First-principles data

a single Zn adatom on α-quartz SiO2(0001) with 9.7 geminal silanols per nm² by HSE06+D3(BJ)//r²SCAN+rVV10 (remark: the same calculation in r2SCAN+rVV10 missed its lab check on metal adatoms; the adatom is only metastable, as it can react with the surface) → adsorption energy relative to the free atom (negative = bound) -0.221 eV
interstitial O in amorphous In-Ga-Zn oxide (In:Ga:Zn = 3:1:2), at a site where it rests at charge 0 as a peroxide ion, with O bonded to Zn at 1.93 Å, In at 2.44 Å, and O bonded to In at 2.27 Å, In at 2.31 Å, In at 2.32 Å by DD-PBE0 (remark: a learned potential made the glass; not checked against measurements, and a related check on crystals missed; a single hole may be bound too weakly; one site in one model; includes a lasting rearrangement of the glass; a lower form of another sort isn't counted) → trap depth Ec − Et (1-/0) 0.94 eV, trap depth Ec − Et (2-/1-) 1.89 eV, trap level Et − Ev (1-/0) 2.15 eV, trap level Et − Ev (2-/1-) 1.19 eV
a free-standing (001) film of 6 cation layers cut from polar orthorhombic (Pca21) ZrO2, polar axis c, 1×2 cell, with 2 × (OH⁻ added on the positive face and H⁺ added on the negative face), doped with 1 Hf for Zr per 53 Å² cell, dopants in the outermost cation layer at the polarization's positive face by LDA on r²SCAN+rVV10 geometries (remark: not checked against measurements) → solution energy (taking up monoclinic HfO2 and giving off monoclinic ZrO2) 0.030 eV per Hf
monoclinic zirconium(IV) oxide, substitutional vanadium impurity at the zirconium site, charge 0, spin 1/2, about C1 symmetry, nucleus: Zr with 7 O at 2.04 to 2.29 Å, 3.15 Å from the atom with the most spin by r²SCAN on HSE06 geometries (remark: hardly checked against measurements for such a metal; the isotropic part lacks core polarization; in a test radical the isotropic part was over 25% off the all-electron value) → anisotropic component (A∥ − A_iso)/2 of the ⁹¹Zr hyperfine tensor -0.98 MHz
monoclinic hafnium(IV) oxide (P2₁/c), S_O–La_Hf center, charge 0, spin 1/2, on the O site with 3 Hf at a mean 2.08 Å, about C1 symmetry, nucleus: O with 3 Hf at 2.06 to 2.24 Å and 1 S at 2.32 Å, 2.32 Å from the atom with the most spin by DD-PBE0 on HSE06 geometries (remark: this charge is never the stable one) → isotropic ¹⁷O hyperfine constant A_iso -56.2 MHz, axial component of the ¹⁷O hyperfine tensor, (A∥ − A_iso)/2 -49.4 MHz, nuclear quadrupole coupling constant of ¹⁷O -3.42 MHz, net spin within the atom's Voronoi cell 0.294 electrons
α-aluminum(III) oxide (R-3c), substitutional vanadium impurity at the aluminum site, in the q = +2 charge state by PBEsol → V–O distance to the 3 nearest O neighbors 1.78 Å, force constant k of the V–O stretch (3 nearest O atoms) 14.9 eV/Å², 4th to 6th shortest V–O interatomic distance 1.99 Å, bond-stretching force constant k between V and its 4th through 6th closest O atoms 2.8 eV/Å²
(0001)-oriented β-Si₃N₄ with 6.0 NH₂ and 6.0 NH surface species per nm², band of the Hf-N stretch of NH bonded to Hf and N (mixed with the rock of NH2 bonded to Hf and Si; one mode per cell) at the reacting site after the step N-HfCl3* + N2H4 → N-HfCl2(NHNH2)* + HCl (earlier: HfCl4 binds at N-H and loses Cl as HCl), 1.5 nm² supercell by r²SCAN+rVV10 (remark: the product may have lower forms) → average length of the bonds undergoing the stretching vibration 2.138 Å, bond-projected interatomic force constant in Cartesian coordinates 10.3 eV/Å²
bixbyite diindium trioxide (Ia-3), Cd_In, 6-fold O-coordinated In site, mean distance 2.19 Å, total magnetic moment 2 μB for q = +1 and 1 μB for q = 0 by HISS (remark: the same atoms are lower as another defect; the carrier changes its orbital on the way; the host also self-traps holes; such barriers missed their lab check, and real ones can be far lower) → ΔEb for h⁺ capture (Marcus), initial charge state 0 0.00 eV
the gas-phase ligand exchange GeH4 + SiH2I2 → GeH3I + SiH3I by transition-state theory with Eckart tunneling on PW6B95-D3(BJ)//ωB97X-D3(BJ) (remark: not checked against measurements) → log10 of the high-pressure-limit rate constant (cm³ molecule⁻¹ s⁻¹) at 100 °C -36.2, log10 of the high-pressure-limit rate constant (cm³ molecule⁻¹ s⁻¹) at 200 °C -31.2, log10 of the high-pressure-limit rate constant (cm³ molecule⁻¹ s⁻¹) at 300 °C -27.9, log10 of the high-pressure-limit rate constant (cm³ molecule⁻¹ s⁻¹) at 400 °C -25.6
amorphous In-Ga oxide (In:Ga = 2:1), O atom (bonded to 3 In and 1 Ga; 2.63 Å from the defect) at interstitial H (charge -1; as H on metal; nearest metals Ga at 1.7 Å, In at 2.2 Å, In at 2.8 Å, Ga at 2.9 Å and Ga at 3.1 Å) by LAK on r²SCAN geometries (remark: such values missed their lab check; a learned potential made the glass; the structure isn't a minimum in HSE06; usually not the lowest form at this charge) → C_Q (e²qQ/h) of ¹⁷O 2.86 MHz
hexagonal gallium mononitride, Ta_Ga, charge +1, spin 1/2, about Cs symmetry, nucleus: Ga with 4 N at 1.94 to 1.98 Å, 3.31 Å from the atom with the most spin by HSE06 (remark: the isotropic part lacks core polarization) → ⁶⁹Ga isotropic hyperfine coupling 132 MHz, ⁶⁹Ga anisotropic hyperfine parameter b (A∥ = a + 2b) 5.86 MHz
N adatom on Mo(100), N coverage 10.1 atoms/nm² (8 per cell), most weakly bound adatom at its most stable site, the rest staying adsorbed by rev-vdW-DF2 → lowest of three vibrational eigenfrequencies with only the N atom free to move 296 cm-1, N vib. freq. (fixed host, 2nd highest of 3 modes) 398 cm-1, highest of the three vibrational frequencies of N (host atoms fixed) 509 cm-1